DFT results

K2TeBrCl5 (space group #107), +2.4% uniaxial strain along [100]; r2SCAN meta-GGA; energy relative to the unstrained cell: 0.925 meV/atom; uniaxial stress, positive in tension: 0.385 GPa
trirutile-type magnesium tantalate, -1.5% uniaxial strain along [110]; PET-OMat-S (machine-learned potential); energy relative to the unstrained cell: 2.860 meV/atom; uniaxial stress, positive in tension: -5.265 GPa